DFT results

- CdAu<sub>2</sub>Pr in Fm-3m, +2.25% biaxial (001) strain at constant perpendicular cell length: PBEsol (remark: not the ground state) density of states within about 0.2 eV of the Fermi energy 2.671 states/eV per atom, mean Fermi speed 1.378 10⁵ m/s, spin polarization near the Fermi level 75.51 %, maximum atom-resolved spin moment 2.009 μ_B, E$_{strain}$ 9.413 meV/atom, half-trace of the in-plane stress tensor (compression negative) 3.629 GPa
- V-W-Ti compound V$_2$WTi in Fm$\bar{3}$m, on the lattice of V2WMo: PBEsol density of states within about 0.2 eV of the Fermi energy 1.639 states/eV per atom, mean Fermi speed 3.860 10⁵ m/s
- vanadium telluride (VTe$_2$), nanosheet: WC WF 4.63 eV
- Ta$_2$CO in P$\bar{6}$m2: SevenNet-0 (machine-learned potential) incompressibility 234 GPa
- GeSi7 in P-4m2, -2% biaxial strain in the (001) plane: PET-MAD-S 1.6 (machine-learned potential) mean atomic volume 20.0 Å3/atom
- SiC in P-6m2: r2SCAN formation energy per atom 1.12 eV atom⁻¹; vs expt.: SiC (phase not stated): formation enthalpy -65.3 kJ/mol, or -0.338 eV/atom (298 K, marked uncertain)
- potassium lithium vanadium oxide (K$_3$LiVO$_4$) in C2/c: PBE+U magnetic moment 0.11 Bohr magnetons per atom
- MnSeO$_4$ in Cmcm, spins alternating (001) planes: RPBE+U theoretical band gap E$_g$ 2.42 eV